Computed values

- Ca3SnSe4 (Cmmm): r2SCAN lattice parameter along the a axis 8.479 angstrom, lattice constant b 11.97 angstrom, c 4.223 angstrom
- InAlB$_2$P$_4$ (#25): r2SCAN lattice parameter along the a axis 3.536 angstrom, lattice constant b 7.081 angstrom, c 5.382 angstrom
- Mg$_2$AuAg (#225), Ca substitutional on Mg, site fraction 1/16: r2SCAN lattice parameter along the a axis 6.611 angstrom, mean dopant-site bond length (CN = 8) 2.973 angstrom, relative variation of the volume per atom 2.359 %
- Fe3Co5 (P4mm), Cr substituting for Fe (site 1 of 3), 1 in 12: r2SCAN lattice parameter along the a axis 2.818 angstrom, c 11.41 angstrom, mean dopant-site bond length (CN = 8) 2.477 angstrom, relative variation of the volume per atom 0.386 %